First-principles data

## an adlayer of CH3O on Mo(111), 1.2 nm² cell
rev-vdW-DF2 results
work function Φ at 6.7 nm⁻²: 2.87 eV
average Bader charge per adsorbate at a coverage of 6.7 nm⁻²: -0.63 e
work function Φ at 8.3 nm⁻²: 3.00 eV
average Bader charge per adsorbate at a coverage of 8.3 nm⁻²: -0.59 e
work function Φ at 10.0 nm⁻²: 3.00 eV
average Bader charge per adsorbate at a coverage of 10.0 nm⁻²: -0.58 e

## the transition state of the gas-phase ligand exchange NbCl5 + Al(C2H5)3 → Nb(C2H5)Cl4 + Al(C2H5)2Cl, singlet path, step 2 of 2
ωB97X-D3(BJ) results
Al–Cl distance (bond formed in the reaction): 2.18 Å
Al-Cl MBO (bond formed on reaction): 0.82

## hydroxylated monoclinic HfO2(-111), with 2.3 terminal OH and 2.3 bridging OH per nm², C atom (bonded to 2 F and C) of intact adsorbed hexafluorobutadiene, coverage 0.76 per nm²
r²SCAN ΔSCF on r²SCAN+rVV10 geometries results
remark: its lab check passed, but had no case like this; a bond of the surface opens
C 1s binding energy (referenced to the vacuum level of the adsorbate-free surface, calibrated to one measured line): 294.48 eV

## isolated neutral Li–Zn atom pair, lowest electronic state found, unrestricted calculation
scalar-relativistic r²SCAN results
net unpaired electron count at an internuclear distance of 0.07 Å: 3
net unpaired electron count at an internuclear distance of 0.1 Å: 3
net unpaired electron count at an internuclear distance of 0.125 Å: 3
net unpaired electron count at an internuclear distance of 0.15 Å: 3
net unpaired electron count at an internuclear distance of 0.2 Å: 3
net unpaired electron count at an internuclear distance of 0.25 Å: 3

## pristine W(110), reaction HCOOH → O2CH* + H* (by O-H scission), 1.13 nm² surface unit cell, gas-phase pressure of 10 Pa
transition-state theory on optB88-vdW//r²SCAN+rVV10 results
remark: r2SCAN+rVV10 missed its lab check on sticking probabilities; with estimated vibrations
lg(k/s⁻¹) for the reaction starting from the adsorbed state, 250 °C: 7.1

## gas-phase reaction MgCp(OtBu) → MgCp + OtBu
r²SCAN-D4//PBE0-D3(BJ) results
remark: not checked against measurements
bond dissociation enthalpy (BDE) at 298 K: 377.9 kJ/mol

## 180° wall between polar domains on the (31-40) plane of wurtzite AlN, at +3% biaxial strain transverse to the polar axis, IDB* domain wall, kink-to-kink distance 3½ cells, step carried by the kinks already present
r²SCAN+rVV10 results
remark: not checked against measurements; small changes of the gap are unreliable
calculated E_gap (of a single domain, on the supercell's k-mesh): 4.26 eV
calculated E_gap (with the walls, on the supercell's k-mesh): 4.16 eV
VBM shift relative to a single domain: 0.07 eV
CBO relative to a single domain: -0.03 eV

## Al2La (Fd-3m)
RPBE + defect scattering theory results
remark: not checked against measurements; this defect holds the excess only below a site fraction of about 3e-05 at 400 °C
Δρ_0 per at.% excess Al, La-vacancy-compensated, dilute limit: 48.4 μΩ cm